First-principles data

| compound | case | theory | remark | result |
|---|---|---|---|---|
| layer of atomic N on the Ni/Si-terminated NiSi(111) surface | axes b < a < c, 10.4 N atoms/nm² | r2SCAN+rVV10 on rescaled rev-vdW-DF2 geometries | the same calculation in rev-vdW-DF2 missed its lab check on pure metals | mean adsorption energy per N atom (N taken from gaseous NH3 minus 3/2 H2, negative if exothermic) 0.18 eV |
| clean (001) face of TiSi2 in the C54 structure | O atom (bonded to Mo, and to Si and Ti of the surface) of intact adsorbed MoO2Cl2, surface coverage 0.64 nm⁻² | r2SCAN+rVV10 | the thin slab distorts; the surface is metastable, as it has a lower form; partly dissociated, with a bond stretched by over 18%; at best metastable, as a reacted form is lower | interatomic distance between bonded O and Mo atoms 2.13 Å; O–Si(surf) bond length 1.75 Å; O–Ti(surf) bond length 2.21 Å; height z (z = 0 at the top heavy atom of the adsorbate-free surface) 1.4 Å |